When Ge5S3Se2 [Imm2] is calculated with MACE-MPA-0 (machine-learned potential), the formation energy is -0.2 eV per atom.